Computed values

orthorhombic LiAl(CN2)2 (Pbcn) by HSEsol => energy of formation -0.6 eV/atom
orthorhombic V2WO8 (Pmmn) by HSE06 => theoretical least direct gap 2.92 eV
CaTaN2 (R-3m) by r²SCAN => density 8.59 g/cm³, energy above competing phases 20 meV/atom, states at Fermi level 0.31 per eV per atom
cubic Y3ScO6 (Ia-3) by r2SCAN0 => theoretical band gap 6.4 eV
rhombohedral Ti6MnFe14Si7 (R-3) by r²SCAN => largest atomic moment 3.07 μB, size of the spin polarisation at Fermi level 93 %, lead of parallel spins over the best other order 45 meV per magnetic atom
beta-Cu2V2O7 by r2SCAN+U => theoretical least direct gap 2.25 eV
rhombohedral CuInO2 (R-3m), temperature: 300, mass of: Cu, mass: 16.0 by Boltzmann equation in PET-MAD, on a structure that the potential relaxed and DFT didn't, with Cu's mass set to 16 => share of the lattice thermal conductivity that is tunnelling between modes at 300 K by the Boltzmann equation in a learned potential, with one element's mass changed 0.72 %, share of the heat-carrying phonons' scattering that is by four-phonon collisions at 300 K by the Boltzmann equation in a learned potential, with one element's mass changed 6.1 %, free path beyond which half of the heat is carried at 300 K by the Boltzmann equation in a learned potential, with one element's mass changed 108.7 nm, lattice thermal conductivity along a at 300 K by the Boltzmann equation in a learned potential, with one element's mass changed 17.78 W/(m K), lattice thermal conductivity along b at 300 K by the Boltzmann equation in a learned potential, with one element's mass changed 17.78 W/(m K), lattice thermal conductivity along c at 300 K by the Boltzmann equation in a learned potential, with one element's mass changed 24.27 W/(m K)
CaH2 (P42/mnm) by r²SCAN => density 1.49 g/cm³, energy above competing phases 125 meV/atom, cohesive energy 2.80 eV/atom; vs measured: CaH2 (Pnma): cohesive energy 2.75 eV per atom; CaH2 (distorted PbCl2 type, Pnma): density 1.9 g/cm³